DFT results

Calculations on one Sc atom on free-standing monolayer 1H-WSe2 with one W vacancy (at its deepest site) with r2SCAN+rVV10 (remark: the spin state depends on the k-mesh) yield a Hirshfeld spin population of Sc, N↑ − N↓ of 0.24 μB and a total spin magnetic moment of 3 μB.
Calculations on single Sc atom on freestanding pristine monolayer 1T-ZrS₂ (at the saddle point for penetration through the sheet) with r2SCAN+rVV10 (remark: the spin state depends on the k-mesh) yield a Hirshfeld spin population of Sc, N↑ − N↓ of 0.01 μB and a total spin magnetic moment of 1 μB.